Simulation summary

We ran BEEF-vdW on rev-vdW-DF2 geometries on an ordered monolayer of the thiol C6H6S (R-SH → RS* + ½ H2, R = phenyl) on bare TiN(100) (4.48 molecules per nm², 2 per cell) (remark: not checked against measurements) and found that its reaction energy per molecule (from the uncoated surface and the gas, negative if favourable) is -0.92 eV and its work function of the uncoated surface is 3.14 eV.
When an O atom (neighbours Ga at 1.80 Å (which has 3 O), Zn at 2.20 Å (5 O), In at 2.22 Å (5 O), In at 2.40 Å (6 O); 2.51 Å from the defect) at an O vacancy (charge +2; the missing O was bonded to 2 In, 1 Ga and 1 Zn; nearest metals Ga at 2.2 Å, In at 2.3 Å, In at 2.6 Å, Zn at 3.7 Å and Zn at 3.7 Å) in low-density amorphous InGaZnO4 (5.53 g/cm³) is calculated with HSE06 ΔSCF on r2SCAN geometries (remark: not checked against measurements; a learned potential made the glass; includes a lasting rearrangement of the glass; without the cell's charged background, about 0.2 eV higher per unit of positive charge), the core-level O 1s binding-energy shift (relative to its element's mean in the defect-free film) is 0.69 eV.
When wurtzite BeO is calculated with PBEsol (partly with r2SCAN force constants), the highest phonon frequency is 31.7 THz, the direction-averaged slow transverse sound speed is 6.89 km/s, the direction-averaged fast transverse sound speed is 7.30 km/s and the direction-averaged longitudinal sound speed is 12.0 km/s.
When c-[CH(SiH2)CHCHCHCH] adsorbed on Mo5Si3(110) with Si termination is calculated with rev-vdW-DF2, the shortest bond from adsorbate Si to surface Mo is 2.45 Å, the shortest bond from adsorbate H to surface Mo is 1.93 Å, the shortest bond from adsorbate C to surface Si is 1.95 Å, the longest Si-H bond length within the adsorbate is 1.64 Å, the Si-C bond length within the adsorbate is 1.95 Å and the longest C-C bond length within the adsorbate is 1.57 Å.
When AA-stacked bilayer 1T-PtSe2 (sites lettered from the bottom, anions in capitals) is calculated with rev-vdW-DF2 (remark: not checked against measurements), the valence band maximum relative to the vacuum above is -5.117 eV and the conduction band minimum relative to the vacuum above is -4.831 eV.
We ran rev-vdW-DF2 on Si2 adsorbed on Rh(211) (remark: this method missed its lab check; an adsorbate's atoms are at most weakly bonded to each other) and found that its formation energy (against SiH4(g) and H2(g)) is -4.66 eV.
We ran HSE06 on r2SCAN geometries on an In atom (with a share of the trapped electrons; neighbours O at 2.10, 2.20, 2.30 and 2.40 Å; nearest metal Zn at 2.68 Å; 4.08 Å from the defect) at interstitial H (charge -1; as a hydroxyl; nearest metals Ga at 2.4 Å, Zn at 2.5 Å, Zn at 2.6 Å, Ga at 2.8 Å and Ga at 3.0 Å) in amorphous phase of In-Ga-Zn-O with 1:1:4 cation stoichiometry (remark: such values missed their lab check, which had only other elements; a learned potential made the glass; it may ionize in a larger cell; metals trap two of the electrons, and in HSE06 such forms are almost never as stable as charge +1) and found that its quadrupole coupling C_Q of ¹¹⁵In is -258 MHz and its field-gradient asymmetry η is 0.35.
We ran rev-vdW-DF2 on SiHCH3 on Co/Si-terminated CoSi(100) (remark: some starts fell apart, so it may be short-lived) and found that its net Bader charge on the adsorbate is 0.25 e, its work function change on adsorption (one adsorbate per 1.17 nm²) is -0.41 eV and its highest harmonic wavenumber of the adsorbate is 3039 cm-1.
We ran r2SCAN + T-matrix and Boltzmann transport on interstitial Zn in 4H-SiC in P63mc (4H polytype, charge +2, no free-carrier scattering, 1e20 defects/cm³) (remark: this method missed its lab check on dopants that give free carriers; the defect's scattering is probably a little low) and found that its lattice thermal conductivity at 300 K (perpendicular to c) is 181 W/(m K) and its lattice thermal conductivity at 300 K (along c) is 159 W/(m K).
When the reaction HfCp2Me2 → Hf(C5H5)2Me* + Me* (with further changes of bonds; HfCp2Me2 = bis(cyclopentadienyl)dimethylhafnium) on bare C54-TiSi2(001) (1.57 nm² cell) is calculated with optB88-vdW//r2SCAN+rVV10 (remark: r2SCAN+rVV10 missed its lab check on barriers; a lower path may exist; the slab has a lower form), the transition-state energy (relative to the separated reactants) is -0.76 eV.
We ran transition-state theory on r2SCAN+rVV10 on HfCl4 adsorbed on a full inhibitor layer of ethanol (bound by EtOH + OH* → C2H5O* + H2O; 5.4 per nm²), less one molecule per cell, on amorphous Al2O3 with 7.2 OH per nm² (1.11 nm² cell) (remark: not checked against measurements; one patch of a glass that a learned potential made; the slab has a lower form; with estimated vibrations) and found that its Arrhenius activation energy of molecular desorption (250 °C) is 1.48 eV, its log10 of the prefactor of molecular desorption in s⁻¹ (250 °C) is 17.7, its log10 of the rate constant of molecular desorption in s⁻¹ (150 °C) is 0.0, its log10 of the rate constant of molecular desorption in s⁻¹ (250 °C) is 3.4 and its log10 of the rate constant of molecular desorption in s⁻¹ (350 °C) is 5.7.
We ran ωB97X-D3(BJ) on the gas-phase reaction between RhF6 and CH3 yielding RhF5 and CH3F by abstraction and found that its Rh-F distance (reacting bond in the first reactant) is 1.81 Å, its Rh-F Mayer bond order (reacting bond in the first reactant) is 0.90 and its Hirshfeld charge on the Rh in the first reactant is 1.05 e.